Calculated properties

## Mg₄Te₃SO₁₆ (P4̄3m)
r²SCAN results
remark: doubtful: the cell and its end members may not have kept one structure
mixing energy relative to MgSO₄ and MgTeO₄ in the F4̄3m structure: 9.859 meV per atom